VF2Cl2 [P2/c, no. 13]
functional: rVV10
remark: without LO-TO splitting
highest phonon wavenumber at q = 0 (without LO–TO splitting): 582 cm^-1

ordered HgSe0.4Te0.6 [R3m, no. 160], +1.5% axial strain along [1-100] at fixed cross-section
functional: GGA-PBEsol
remark: without LO-TO splitting
highest phonon wavenumber at q = 0 (without LO–TO splitting): 161 cm^-1

InGaS3 [Cmc21], -3% uniaxial strain along [100]
functional: rVV10
remark: without LO-TO splitting
highest phonon wavenumber at q = 0 (without LO–TO splitting): 361 cm^-1

BTeF [Amm2]
functional: PBEsol+D3(BJ)
remark: doubtful: it relaxed to a cell whose proportions differ from the given one's by over 8%; without LO-TO splitting
highest phonon wavenumber at q = 0 (without LO–TO splitting): 1281 cm^-1

Nb2CrZn [P4/mmm, no. 123]
functional: HSE06
remark: without LO-TO splitting
highest phonon wavenumber at q = 0 (without LO–TO splitting): 263 cm^-1

MgSnP2 [I-42d]
functional: GGA-PBEsol
remark: without LO-TO splitting
highest phonon wavenumber at q = 0 (without LO–TO splitting): 360 cm^-1

AgTl2AlF6 [Fm-3m]
functional: GGA-PBEsol
remark: without LO-TO splitting
highest phonon wavenumber at q = 0 (without LO–TO splitting): 555 cm^-1

Ti3Fe2Zn [P4/mmm], at 5 GPa
functional: HSE06
remark: without LO-TO splitting
highest phonon wavenumber at q = 0 (without LO–TO splitting): 381 cm^-1